Q: What does r2SCAN+D3(BJ) give for GeNH6F (R3m)?
A: The calculated energy gap is 5.34 eV.

Task: estimate the PBEsol result for CuIn2PS2 (I-4m2).
Answer: lowest zone-centre optic mode frequency (negative when imaginary) 54.02 cm-1, average κ_L at 300 K 10.46 W/m·K, κ_L perpendicular to c at 300 K 11.83 W/m·K and isotopically pure lattice thermal conductivity κ_pure at 300 K, averaged over x, y and z 10.51 W/m·K

Q: What does PET-OMAD-S (machine-learned potential) give for In2BP3 (I-4m2) (remark: without LO-TO splitting)?
A: The maximum zone-center phonon frequency (no LO-TO splitting) is 596 cm-1.

Task: estimate the LDA result for SbGa2NAs2 (Imm2).
Answer: lowest zone-centre optic mode frequency (negative when imaginary) 20.58 cm-1

Task: estimate the BEEF-vdW result for ordered Hf0.5Zr1.5Zn (P4mm) (in the HfZr3Au2 lattice).
Answer: DOS near E_F (about ±0.2 eV) 1.020 states/eV per atom

Q: What does PET-OMat-S (machine-learned potential) give for TiZr2Zn3 (P4/mmm)?
A: The volume per atom is 17.6 Å^3/atom.

Task: estimate the PBEsol result for Rb2PbSb2 (Ibam).
Answer: E_f -0.23 eV/atom

Q: What does PBEsol give for ordered Ba0.5Sr0.5Mg2Ag3 (P6/mmm)?
A: The bulk modulus B is 51 GPa.